Calculated properties

1. trigonal PdZn3Na2Cl12 [#162]: G0W0@r2SCAN theoretical electronic energy gap E_g in the G0W0 approximation 4.06 eV
2. tetragonal TlBiAs2O8 [#82]: G0W0@r2SCAN theoretical electronic energy gap E_g in the G0W0 approximation 2.97 eV
3. rhombohedral Bi2Pb2Ca3O12 [#148]: G0W0@r2SCAN theoretical electronic energy gap E_g in the G0W0 approximation 2.93 eV
4. Li2PbZnO4 [I-4]: G0W0@r2SCAN theoretical electronic energy gap E_g in the G0W0 approximation 2.84 eV
5. Sn2TeO7 [C2221]: G0W0@r2SCAN theoretical electronic energy gap E_g in the G0W0 approximation 2.87 eV
6. tetragonal ZnSbO2Br [#99]: G0W0@r2SCAN theoretical electronic energy gap E_g in the G0W0 approximation 3.49 eV
7. monoclinic LaTlI4 [#12]: G0W0@r2SCAN theoretical electronic energy gap E_g in the G0W0 approximation 3.59 eV
8. defect chalcopyrite Ga2ZnSe4 [#82], atoms: as cut: G0W0@r2SCAN theoretical electronic energy gap E_g in the G0W0 approximation 2.95 eV; vs observed: band gap 2.2 eV (defect chalcopyrite, 298 K, approximate)